With GGA-PBEsol, we obtain for tetragonal Au1 Co2 Sn1 (P4/mmm) (ε_biax = +2% in the (100) plane) a V/N of 14.3 Å3/atom. With HSE, we obtain for LaYNi4Si4 (Cmmm) a calculated E_gap of 0.00 eV. Calculations on Hf3VN (Pm-3m) with TM yield an E_form of -0.67 eV per atom. With PET-OMat-S (machine-learned potential), we obtain for FeNbF6 (Fm-3m) a lowest optical-branch frequency at the BZ center (negative for an imaginary mode) of 29.08 1/cm.